Calculated properties

Formula & Space group & System & Theory & Volume [Å³ per atom] \\
\hline
RbLiO6 & C2/m & - & DFT (PBEsol) & 14 \\
Al4Ir2MoNb & P-4m2 & - & r²SCAN+SOC & 15 \\
Ta3C2 & P4/mbm & - & hybrid DFT (HSE06) & 12 \\
Ni4CaGeP2 & P4/mmm & - & DFT (r2SCAN) & 14 \\
Ru3Zn2Si & P2/m & - & HSEsol & 13 \\
Pb3SeTe2 & Immm & +1% biaxial strain in the (001) plane & SevenNet-l3i5 (machine-learned potential) & 34 \\
Al4InP4Sb & R3m & - & DFT (LDA) & 22 \\
Bi4Se3O4 & Amm2 & - & hybrid DFT (HSE06) & 20 \\